First-principles data

| compound | space group | case | method | result | experimental value |
|---|---|---|---|---|---|
| tetragonal TaP | I41md, #109 | (110)-oriented surface, film thickness 5.9 Å | GGA-PBEsol | surface energy 2.61 J/m² | - |
| CdTe | - | - | GGA-PBE | bulk modulus 36 GPa | bulk modulus 42 GPa (cubic ZnS type, mean cation polyhedral modulus, equals crystal's by symmetry) |